DFT results

Q: What does DFT (LDA) give for CoSi in Pnma, orthorhombic (uniaxial strain ∥ [010]: +1%, transverse dimensions constant)?
A: The density of electronic states g(E) within roughly 0.2 eV on either side of the Fermi level is 0.574 states/eV per atom, the energy relative to the unstrained structure is 0.805 meV/atom and the axial stress under uniaxial loading (tensile positive) is 2.207 GPa.

Q: What does DFT (LDA) give for Ta$_2$IrCo$_3$ in R$\bar{3}$m, rhombohedral?
A: The density of electronic states g(E) within roughly 0.2 eV on either side of the Fermi level is 1.374 states/eV per atom, the spin polarization around the Fermi energy is -37.36 % and the max. atomic spin moment m$_s$ is 0.563 μ_B.

Q: What does rev-vdW-DF2 give for LaSc$_2$Ga$_3$ in P4/mmm, tetragonal ((001)-plane biaxial strain: +1.6%)?
A: The density of electronic states g(E) within roughly 0.2 eV on either side of the Fermi level is 0.533 states/eV per atom, the energy relative to the unstrained structure is 2.947 meV/atom and the mean in-plane stress (negative in compression) is 1.483 GPa.

Q: What does DFT (LDA) give for ZnHfPtPd in F$\bar{4}$3m, cubic?
A: The density of electronic states g(E) within roughly 0.2 eV on either side of the Fermi level is 0.512 states/eV per atom and the mean magnitude of the group velocity on the Fermi surface is 5.745 10⁵ m/s.

Q: What does TPSS give for Bi$_2$O$_2$Te in I4/mmm, tetragonal ((001)-plane biaxial strain: -1.6%)?
A: The density of electronic states g(E) within roughly 0.2 eV on either side of the Fermi level is 0.062 states/eV per atom, the energy relative to the unstrained structure is 5.737 meV/atom and the mean in-plane stress (negative in compression) is -2.828 GPa.

Q: What does DFT-PBEsol give for IrPdGe in P$\bar{6}$2m, hexagonal?
A: The density of electronic states g(E) within roughly 0.2 eV on either side of the Fermi level is 0.656 states/eV per atom, the VRH shear modulus G is 52.65 GPa, the isotropic Young's modulus in the Voigt–Reuss–Hill (VRH) scheme is 146.2 GPa, the C$_{11}$ is 300.6 GPa, the C$_{12}$ is 223.0 GPa and the C$_{13}$ is 176.5 GPa.

Q: What does DFT (r2SCAN) give for CaAlF$_6$ in Fm$\bar{3}$m, cubic (uniaxial strain ∥ [111]: +1.5%, transverse dimensions constant)?
A: The density of electronic states g(E) within roughly 0.2 eV on either side of the Fermi level is 1.429 states/eV per atom, the energy relative to the unstrained structure is 0.887 meV/atom and the axial stress under uniaxial loading (tensile positive) is 1.044 GPa.

Q: What does DFT-PBEsol give for TiSi in Cmcm, orthorhombic?
A: The density of electronic states g(E) within roughly 0.2 eV on either side of the Fermi level is 0.376 states/eV per atom, the mean magnitude of the group velocity on the Fermi surface is 3.371 10⁵ m/s, the direction-averaged ω$_p$ is 3.060 eV and the ρ$_{0λ}$ averaged over transport directions is 22.57 10⁻¹⁶ Ω m².

Task: estimate the DFT (LDA) result for Cu$_3$In$_4$ in R$\bar{3}$m, rhombohedral.
Answer: density of electronic states g(E) within roughly 0.2 eV on either side of the Fermi level 0.333 states/eV per atom

Q: What does hybrid DFT (HSE06) give for L12 VRh$_3$ (uniaxial strain ∥ [001]: +2.4%, transverse dimensions constant)?
A: The density of electronic states g(E) within roughly 0.2 eV on either side of the Fermi level is 0.394 states/eV per atom, the mean magnitude of the group velocity on the Fermi surface is 6.385 10⁵ m/s, the energy relative to the unstrained structure is 10.50 meV/atom and the axial stress under uniaxial loading (tensile positive) is 10.45 GPa.

Task: estimate the hybrid DFT (HSE06) result for Hf2ZnAl3 in R-3m.
Answer: density of electronic states g(E) within roughly 0.2 eV on either side of the Fermi level 0.294 states/eV per atom

Task: estimate the MS1 result for ordered YIn$_{0.5}$Ga$_{0.5}$ in Amm2, orthorhombic.
Answer: density of electronic states g(E) within roughly 0.2 eV on either side of the Fermi level 0.824 states/eV per atom